DFT results

When MoRu4Al3 (Im-3m) is calculated with r2SCAN, the density is 8.83 g/cm3, the formation energy with respect to competing phases is 40 meV atom⁻¹, the E_coh is 5.79 eV atom⁻¹ and the DOS at E_F is 0.55 per eV per atom. We ran r2SCAN+rVV10 on the (131) face of InBr (indium bromide) (Cmcm) and found that its surface energy per unit area is 0.25 J m⁻². In experiments on La2Sn2O7 (Fd-3m), the band gap is 4.3 eV (pyrochlore). We ran HSE06 on La2Sn2O7 pyrochlore and found that its calculated minimum direct energy gap is 4.40 eV and its calculated fundamental gap including spin–orbit effects is 4.38 eV. When NaTaN2 (sodium tantalum nitride) (P2/c) is calculated with r2SCAN, the density is 8.06 g/cm3 and the E_coh is 5.77 eV atom⁻¹. We ran r2SCAN+rVV10 on the (111) surface of ScRh3B (Pm-3m) and found that its surface energy per unit area is 2.61 J m⁻². Experiment gives HfSe2 (P-3m1) a band gap of 1.13 eV. We ran DD-r2SCANH with spin-orbit coupling on CdI2-type HfSe2 and found that its calculated energy gap is 1.18 eV. When Ga2MoO6 (gallium molybdenum oxide) (P42/mnm) (gap: HSE06, wavelength: 589, thickness: 500) is calculated with an independent-particle absorption spectrum (r2SCAN, shifted to HSE06's gap), the calculated optical absorption edge minus bandgap is 0.87 eV, the RI at 589 nm is 2.55 and the 589 nm birefringence is 0.150. We ran r2SCAN on the intermetallic Hf2ReCu(111) surface (Fm-3m) and found that its surface energy per unit area is 2.14 J m⁻².